EuAg₅ (space group P6/mmm), under biaxial strain of -0.5% in the (0001) plane | DFT-PBE (remark: doubtful) | density of states N(E) averaged over approximately E_F ± 0.2 eV: 0.878 states/eV per atom | near-E_F spin polarization: 55.92 %
wurtzite ZnTe (space group P63mc), +1.6% biaxial strain in the (0001) plane | bond-order (force field) | E(ε) − E(0): 4.089 meV per atom | mean biaxial stress (tension positive): 1.446 GPa
MoReS₄ (space group P3̄m1), pressurized to 6 GPa | PBE+D3(BJ) | mean atomic volume: 15.6 Å3/atom
Al₃Ga₄As₇ (space group R3m) | DFT (LDA) | conduction-band effective mass: 0.06 m₀
BaLaFe₂O₆ (space group Fm3̄m), ferromagnetic (111) planes stacked antiferromagnetically | LAK | net magnetization: 0.00 μB per atom
tin(IV) oxide (SnO₂) (space group P4₂/mnm), using the PbO₂ cell parameters | DFT-PBE | calculated energy gap: 0.00 eV; vs measured: unstrained SnO2 (rutile, P42/mnm): band gap 3.7 eV (0 K)
Mo₂Se₃Te (space group Pmm2) | PBE+D3(BJ) | lattice parameter along the a axis: 3.333 Å | b-axis length: 13.05 Å | length of lattice vector c: 5.763 Å | mass density: 7.374 g cm⁻³ | average nearest-neighbor distance: 2.559 Å | d_min(Se–first shell): 2.522 Å
Ag₃Cu₂NiSn₂ (space group Pmm2), under biaxial strain of -2.25% in the (001) plane | DFT-r2SCAN | mean atomic volume: 16.1 Å3/atom
SbScSe₂Te (space group R3m) | DFT (LDA) | conduction-band effective mass: 0.52 m₀
LiSbO₂ (space group R3̄m) | DFT (LDA) | harmonic mean of the directional hole effective masses: 1.031 m₀
rutile titanium(IV) oxide (space group P4₂/mnm), -2% [001] uniaxial strain | DFT-PBE | E(ε) − E(0): 5.210 meV per atom | uniaxial normal stress (compression negative): -7.870 GPa
ZnSiO3 (space group Ibam), +0.75% uniaxial strain along [100] | HSE06@PBE | calculated E_g^dir: 5.613 eV